Calculated properties

With LDA, we obtain for the (11-20) surface of wurtzite ZnTe [P63mc] (10.7 Å film) an E_vac − E_VBM of 5.48 eV. When ZnTe (F-43m) is measured, the ionisation energy is 5.79 eV.
With PBEsol, we obtain for the AgPS3 (010) surface [C2/m, no. 12] (10.1 Å thin film) an E_vac − E_VBM of 5.37 eV.
Calculations on a Ni-on-Co substitution in fluorite-type CoSi2 [Fm-3m, no. 225] (1-in-8 replacement) with WC yield a near-Fermi-level density of states (DOS, window half-width ≈ 0.4 eV) of 0.333 states/eV per atom.
With vdW-DF-cx, we obtain for the SnGeSb2Te5 (010) surface [Cm, no. 8] (6.2 Å thin film) (remark: doubtful: it includes the strain energy of another functional's geometry) a surface energy γ of 0.28 J/m².
With PBE+D3(BJ), we obtain for an isolated sheet of BiSb3Se2Te4 [Cm, no. 8] (1-layer slab) an E_vac − E_VBM of 4.99 eV.
With PBEsol, we obtain for a neutral Zn-site vacancy in MgZn2O3 [P-3m1, no. 164] (+3% biaxial strain in the (0001) plane (cubic {111}), 24-atom supercell) a cell spin magnetic moment of 2 μ_B and a largest single-site spin moment (m_max) of 0.251 μ_B.
With r2SCAN, we obtain for neutral Cd on the Os site (next to 5 Cd, 4 Os and 4 Si) in Os4Cd3Si3 [C2/m, no. 12] (vs. pure elements, 30 atoms/cell) a formation energy E_f of -0.06 eV.
With PBE, we obtain for N substituting for O (next to 3 Hf) in HfTiO4 [Pmma] (12.5% N) a cell parameter a of 3.958 angstrom, a b-axis lattice constant of 3.910 angstrom, a c-axis lattice parameter of 10.20 angstrom, a ⟨d_NN⟩ (dopant site, 3-fold coordination) of 2.108 angstrom and a change in cell volume per atom of 1.096 %.
With PBE, we obtain for the Fe2PtPd (110) surface [P4/mmm, no. 123] (3.8 Å thin film) a net spin moment of 1.76 μB/atom.
Calculations on the MnTe (11-20) surface [P6_3/mmc, no. 194] (4.1 Å thin film) with HSEsol (remark: not the ground state) yield a largest single-site spin moment (m_max) of 4.463 μ_B.
With PBEsol, we obtain for the (001) surface of PdSbSe [P213] (6.3 Å film) a conduction band minimum below the vacuum level of 4.74 eV.
Calculations on the RuNiSi2 (001) surface [P2_1, no. 4] (13.7 Å thin film) with PW91 yield a work function Φ of 4.46 eV.
With r2SCAN, we obtain for ordered NaMgSb0.75P0.25 [Cm, no. 8] a hole conductivity effective mass (directional harmonic mean) of 0.332 m₀ and a mixing energy relative to NaMgP and NaMgSb in the P63mc structure of 21.52 meV/atom.
Calculations on an isolated sheet of 2H-SnS2 [P-3m1, no. 164] (2-layer) with PBE+D3(BJ) yield an E_vac − E_VBM of 6.73 eV. Measurements on SnS2 (P-3m1) find an ionisation energy of 6.54 eV.
With PBEsol, we obtain for In2CS [P3m1, no. 156] a V/N of 20.5 Å³/atom.
With PBE, we obtain for Pd6Si2Ge [P-6, no. 174] a V/N of 14.8 Å³/atom.
With PBEsol, we obtain for BaCu2As2 [I4/mmm, no. 139] a near-Fermi-level density of states (DOS, window half-width ≈ 0.2 eV) of 0.448 states/eV per atom.
Calculations on the Li3Cl2I (110) surface [I4/mmm, no. 139] (13.7 Å thin film) with PBEsol yield an E_vac − E_VBM of 6.17 eV.
With r2SCAN, we obtain for a neutral Al-on-In antisite in InGaAl2O6 [R3] (40-atom cell, from the pure elements) (remark: doubtful: it includes the strain energy of another functional's geometry) a formation energy E_f of -3.47 eV.
Calculations on Hg3ZnSe2Te2 [Cm] with LDA yield a formation energy from the elements of -0.23 eV/atom.
Calculations on the CdBe4S3Se2 (11-20) surface [R3m, no. 160] (7.2 Å thin film) with HSE06 yield an E_vac − E_VBM of 6.63 eV.
Calculations on a neutral Ge-site vacancy in GeSi2O6 [C2, no. 5] (36-atom supercell) with PBEsol yield a cell spin magnetic moment of 4 μ_B and a largest single-site spin moment (m_max) of 0.699 μ_B.
With HSE06@PBE, we obtain for the BaSeS3 (100) surface [P2_1/m, no. 11] (16.3 Å thin film) a calculated E_gap of 1.93 eV.
With rVV10, we obtain for a neutral Te-site vacancy (site 1 of 7) in ordered W0.25Mo0.75Se0.25Te1.75 [P3m1, no. 156] (36-atom supercell) a cell spin magnetic moment of 2 μ_B and a largest single-site spin moment (m_max) of 0.536 μ_B.